Calculated properties

Crystal  Symmetry  Case  Method  Remark  Formation energy [eV]
TiNb2Ru4Al  R-3m, rhombohedral  neutral Ru antisite on the Al site, 32-atom cell, from the pure elements  MS0  doubtful: it includes the strain energy of another functional's geometry  2.81
ZrMnRh2  P4/mmm, tetragonal  neutral Rh antisite on the Mn site, 32-atom cell, from the pure elements  DFT-PBEsol  not the ground state  -0.32
MgSc2Sn  P4/mmm, tetragonal  neutral Mg antisite on the Sn site, 32-atom cell, from the pure elements  DFT-r2SCAN  -  1.76
PtPd4Cu3  Pmma, orthorhombic  neutral Cu vacancy defect (site 1 of 3), 32-atom cell, from the pure elements  DFT-r2SCAN  -  1.50
NaAgIn2Te4  I-4  neutral Na-on-Ag antisite, 32-atom cell, from the pure elements  TM  doubtful: it includes the strain energy of another functional's geometry  -1.61
MgYSc4Se8  R3m, rhombohedral  neutral Se vacancy defect (next to 4 Sc), 28-atom cell, from the pure elements  SevenNet-l3i5 (machine-learned potential)  -  4.52
ScPtPdZn  I-4m2, tetragonal  neutral Sc vacancy defect, 32-atom cell, from the pure elements  DFT-PBEsol  -  3.30
Mg5In2Ga  C2/m, monoclinic  neutral Ga vacancy defect, 32-atom cell, from the pure elements  DFT-PBEsol  doubtful  1.41